Calculated properties

DFT (r2SCAN) run on NbC in Fm-3m, cubic, Cu impurity, chemical-potential range limited by precipitation of the pure elements or by vacancies forming spontaneously, without other compounds as competing phases (remark: not checked against measurements; this route is in doubt) finished: equilibrium activation energy for diffusion by the interstitial mechanism, relative to its most stable site (Nb-rich limit) = 5.17 eV, equilibrium activation energy for diffusion by the interstitial mechanism, relative to its most stable site (C-rich limit) = 5.11 eV